{"compound": "Mg5AgSn4", "space_group": "P4/mmm", "method": "PET-OMAD-S (machine-learned potential)", "Voigt–Reuss–Hill shear modulus [GPa]": 11.78, "Hill Young's modulus E_H [GPa]": 32.74, "C11 [GPa]": 74.85, "C12 [GPa]": 31.64, "C13 [GPa]": 43.19, "C33 [GPa]": 62.13}
{"compound": "Ba3Al2Bi4", "space_group": "C2/m", "method": "SevenNet-l3i5 (machine-learned potential)", "Voigt–Reuss–Hill shear modulus [GPa]": 7.38, "Hill Young's modulus E_H [GPa]": 20.43, "highest Γ-point phonon frequency of the simulation cell [cm-1]": 197.7, "Poisson's ratio ν_H in the Hill approximation": 0.385, "longitudinal wave speed c_L in a polycrystal [km s⁻¹]": 2.487, "polycrystalline shear wave velocity [km s⁻¹]": 1.077}
{"compound": "Ni2GaP", "space_group": "P21/c", "method": "MACE-MPA-0 (machine-learned potential)", "Voigt–Reuss–Hill shear modulus [GPa]": 53.11, "Hill Young's modulus E_H [GPa]": 139.8, "Poisson's ratio ν_H in the Hill approximation": 0.316, "longitudinal wave speed c_L in a polycrystal [km s⁻¹]": 5.279, "polycrystalline shear wave velocity [km s⁻¹]": 2.737, "Debye temperature derived from elastic moduli [K]": 390.2}
{"compound": "MgCu2SiSTe3", "space_group": "Cm", "method": "DFT (r2SCAN)", "Voigt–Reuss–Hill shear modulus [GPa]": 24.44, "Hill Young's modulus E_H [GPa]": 64.24, "Poisson's ratio ν_H in the Hill approximation": 0.314, "longitudinal wave speed c_L in a polycrystal [km s⁻¹]": 4.293, "polycrystalline shear wave velocity [km s⁻¹]": 2.235, "Debye temperature derived from elastic moduli [K]": 253.9}